[DFT-PBEsol] Ba2CN2BrI (#8), V_{I}^{0}, 28-atom cell: average outward displacement of the defect's nearest neighbors = -0.120 Å, maximum host-atom displacement = 0.212 Å
[DFT-r2SCAN] Ta2Nb4MoC7 (#166): density of states within about 0.4 eV of the Fermi energy = 0.379 states/eV per atom